NaClF (I4/mmm) was studied in HSE06, where its density equals 2.410 g/cm³, its mean distance to the nearest neighbour equals 2.191 Å, its lattice constant a equals 3.369 Å and its mean distance from the Na site to its 5 nearest neighbours equals 2.365 Å.